DFT results

| compound | system | theory | remark | result |
|---|---|---|---|---|
| α-cristobalite SiO2(101) at a surface fluorine density of 4.9 nm⁻² | etch step F2(g) → 2 F (near the surface, with no covalent bond to it), with none of the surface's bonds parted, where F isn't free, but shares its unpaired electron with O, 2.0 Å away (the first reaction of F2 near the Si-O back bond of (*O)SiF3; once the site has reacted with 2 HF), 1.63 nm^2 surface supercell | RPBE//r2SCAN+rVV10 | not checked against measurements | adsorption energy before reaction (negative if bound) 0.20 eV |
| MoO(NH2)Cl4* → MoO(HCl)(NH)Cl3* on the Mo/N-terminated β-Mo2N(001) surface | - | r2SCAN+rVV10//rev-vdW-DF2 | this method puts whole depositions too far uphill; may include the slab's own magnetism | reaction energy (each species adsorbed separately) 1.29 eV |